Computed values

germane (space group No. 15) by GW (G0W0@HSE06) => calculated min. direct gap 3.255 eV
HfMnRhRu (space group No. 111) by PET-OMat-S (machine-learned potential) => elastic tensor component C$_{44}$ 89.72 GPa, VRH Poisson's ratio 0.306, polycrystalline P-wave velocity 4.953 km s⁻¹, transverse sound velocity v$_{t}$ of the polycrystalline aggregate 2.621 km s⁻¹, Debye temperature derived from elastic moduli 349.6 K